- MoNbW (space group C2/m), at 16 GPa: SCAN density of electronic states g(E) within roughly 0.2 eV on either side of the Fermi level 0.440 states/eV per atom
- Cd5S4Te2Zn (space group P3m1): Stillinger-Weber (force field) stiffness matrix element C44 27.47 GPa, Poisson's ratio (Voigt–Reuss–Hill average) 0.292, polycrystalline longitudinal sound velocity 4.388 km s⁻¹, polycrystalline shear wave velocity 2.377 km s⁻¹, Debye temperature (elastic) 264.8 K
- Au6SbTa (space group P4/mmm): HSE12s (remark: without LO-TO splitting) ω_max(Γ) 138 cm⁻¹
- C16H24F4CuN2 (space group C2): LDA (remark: doubtful) hole eff. mass (directional harmonic avg.) 8.670 m_e
- FeIrZn4 (space group C2/m): optB88-vdW magnetic moment per atom 0.0 μ_B/atom
- Pb4SnS4Te (space group R3m): HSE06 calculated band gap 0.6 eV
- α-Bi2O5Se, +4.5% biaxial strain in the (010) plane, other dimensions held: rVV10 strain energy 22.01 meV atom⁻¹, direction-averaged in-plane stress σip (positive for tension) 4.013 GPa
- Al4Cu2Rh (space group Cmmm), +2% biaxial strain in the (001) plane: MS-PBEl calculated band gap 0.0 eV
- Cd4GeO8Si (space group P2/m), +2.4% biaxial strain in the (010) plane, other dimensions held: HSE06 average nearest-neighbor distance ⟨dNN⟩ 2.007 Å, shortest Si–X distance (X in the first shell) 1.768 Å, first-shell Si bond distance (max.) 1.920 Å
- F8SnSr2 (space group C2/m): PBEsol atomic volume 16 Å3/atom
- CoFeZr4 (space group I422): PET-OMat-S (machine-learned potential) atomic volume 19 Å3/atom
- CuNiY (space group Pmma): SevenNet-0 (machine-learned potential) (remark: doubtful: it relaxed to a cell whose proportions differ from the given one's by over 8%; without LO-TO splitting) ω_max(Γ) 208 cm⁻¹